Calculated properties

When a neutral Bi vacancy (next to 5 O) in AgBi2O3F in P21/m (28-atom cell) is calculated with HSE06, the theoretical max. energy gap near EF is 2.188 eV and the theoretical energy gap between occupied and unoccupied states is 0.000 eV.

We ran WC on a Bi-for-Ru substitution (BiRu) in marcasite-type ruthenium dinitride (1 in 8) and found that its density of states N(E) averaged over approximately EF ± 0.4 eV is 0.428 states/eV per atom.